## trigonal Te (#152), (0001) slab, film 8.0 angstroms in thickness
PET-OMat-S (machine-learned potential) results
surface energy γ: 0.4 J m-2

## galena (PbS) (#225), (001) slab, film 9.0 angstroms in thickness
PET-OMat-S (machine-learned potential) results
surface energy γ: 0.2 J m-2

## zinc-blende CdS (F-43m), (110) surface, 18.7 Å film
PBE+D3 results
remark: doubtful: it includes the strain energy of another functional's geometry
surface energy γ: 0.6 J m-2

## C₂Ge₂Si₃Sn (#156), (112̄0) slab, film 7.3 angstroms in thickness
DFT (PBE) results
surface energy γ: 0.7 J m-2

## Al₂As₂In₃Sb₃ (#44), (100) slab, film 4.4 angstroms in thickness
PBE+D3(BJ) results
remark: doubtful: it includes the strain energy of another functional's geometry
surface energy γ: 0.5 J m-2

## titanium niobium oxide (TiNbO₄) (#113), (100) slab, film 9.5 angstroms in thickness
MACE-MPA-0 (machine-learned potential) results
surface energy γ: 0.6 J m-2

## BeGeAs2 (R3m), (11-20) surface, 7.7 Å film
DFT (PBE) results
surface energy γ: 0.7 J m-2

## sodium chromium sulfide (NaCrS₂) (#164), (112̄0) slab, film 7.0 angstroms in thickness
DFT (PBEsol) results
surface energy γ: 0.9 J m-2

## WZ InP, (112̄0) slab, film 8.4 angstroms in thickness
r2SCAN+D3(BJ)-ATM results
surface energy γ: 0.7 J m-2
experiment: InP (F-43m): surface energy 0.86 J/m² ((110) face, fracture surface energy)

## zabuyelite (Li2CO3) (C2/c), (001) surface, 8.4 Å film
PET-OMAD-S (machine-learned potential) results
surface energy γ: 0.2 J m-2

## fluorite-type Al2Cu (Fm-3m), (110) surface, 6.1 Å film
DFT-LDA results
remark: doubtful: it includes the strain energy of another functional's geometry
surface energy γ: 1.5 J m-2

## strontium platinum arsenide (SrPtAs) (#194), (112̄0) slab, film 10.7 angstroms in thickness
r2SCAN meta-GGA results
surface energy γ: 1.0 J m-2

## hcp Cu (#194), (101̄1) slab, film 5.9 angstroms in thickness
DFT-LDA results
remark: doubtful: it includes the strain energy of another functional's geometry
surface energy γ: 1.9 J m-2
experiment: Cu (Fm-3m): mean surface energy 1.67 J/m² (solid-vapour, used for boundary data at 1065 C)

## TiNiGe (Pnma), (100) surface, 6.2 Å film
DFT (PBEsol) results
surface energy γ: 2.5 J m-2

## InN (F-43m), (110) surface, 5.4 Å film
DFT (PBE) results
surface energy γ: 1.3 J m-2

## iron carbide (Fe₃C₂) (#139), (110) slab, film 8.0 angstroms in thickness
DFT (PBE) results
surface energy γ: 0.6 J m-2

## tungsten molybdenum silicide (W₂MoSi₆) (#71), (001) slab, film 14.5 angstroms in thickness
r2SCAN meta-GGA results
remark: doubtful: it includes the strain energy of another functional's geometry
surface energy γ: 2.9 J m-2

## Cs2ZrPAs (Immm), (100) surface, 7.8 Å film
DFT (PBE) results
surface energy γ: 0.2 J m-2

## Ta (#229), (110) slab, film 11.6 angstroms in thickness
DFT (PBE) results
surface energy γ: 2.4 J m-2
experiment: Ta (bcc, Im-3m): mean surface energy 2.8 J/m²

## Na2LiSbO4 (P-6m2), (11-20) surface, 9.0 Å film
MACE-MPA-0 (machine-learned potential) results
surface energy γ: 0.3 J m-2

## hafnium niobium carbide (HfNbC₂) (#166), (112̄0) slab, film 9.7 angstroms in thickness
MACE-MPA-0 (machine-learned potential) results
surface energy γ: 2.8 J m-2

## brookite O₂Ti (#61), (010) slab, film 9.3 angstroms in thickness
r2SCAN meta-GGA results
remark: doubtful: it includes the strain energy of another functional's geometry
surface energy γ: 1.1 J m-2
experiment: O2Ti (brookite, Pbca): mean surface energy 1 J/m² (calorimetry)

## auricupride (AuCu₃), (111) slab, film 4.3 angstroms in thickness
DFT (PBE) results
remark: doubtful: it includes the strain energy of another functional's geometry
surface energy γ: 1.0 J m-2

## As₂GaIn₂Sb (#8), (010) slab, film 4.3 angstroms in thickness
r2SCAN meta-GGA results
surface energy γ: 0.4 J m-2

## magnesium zinc oxide (Mg₂ZnO₃) (#164), (112̄0) slab, film 7.5 angstroms in thickness
rigid-ion Morse (force field) results
surface energy γ: 2.0 J m-2

## B20 RuSi, (001) slab, film 7.0 angstroms in thickness
DFT (PBE) results
remark: doubtful: it includes the strain energy of another functional's geometry
surface energy γ: 2.2 J m-2

## beta-N₄Si₃, (0001) slab, film 4.4 angstroms in thickness
DFT (PBEsol) results
remark: doubtful: it includes the strain energy of another functional's geometry
surface energy γ: 3.0 J m-2
experiment: N4Si3 (phase not stated): mean surface energy 1.8 J/m² (clean powder)

## palladium nickel silicide (PdNiSi₂) (#31), (010) slab, film 5.4 angstroms in thickness
DFT (PBEsol) results
surface energy γ: 1.9 J m-2

## BrCsF₆ (#148), (112̄0) slab, film 8.0 angstroms in thickness
DFT (PBEsol) results
surface energy γ: 0.1 J m-2

## molybdenum iron boride (MoFe₂B₄) (#71), (001) slab, film 18.7 angstroms in thickness
CHGNet 0.3.0 (machine-learned potential) results
surface energy γ: 1.1 J m-2

## FeB-type TiSi (Pnma), (010) surface, 7.3 Å film
DFT (PBE) results
surface energy γ: 1.9 J m-2

## NbW intermetallic (#67), (110) slab, film 9.2 angstroms in thickness
r2SCAN meta-GGA results
remark: doubtful: it includes the strain energy of another functional's geometry
surface energy γ: 3.1 J m-2